We ran PBEsol+DMFT at 600 K with a fixed double counting on Fe5(PO4)4 (#2) (double counting: fixed, bands: pbesol, kelvin: 600) and found that its magnetic-ion PDOS normalized to the total DOS at the poorer DMFT gap edge (0 when the gap is absent or determined by a wide band) is 7 %.
When Ca4MnO5 (#87) is calculated with PBEsol+DMFT at 600 K, the magnetic-ion PDOS normalized to the total DOS at the poorer DMFT gap edge (0 when the gap is absent or determined by a wide band) is 9 % and the site-averaged persistent magnetic moment μ_Mn in DMFT is 4.86 Bohr magnetons.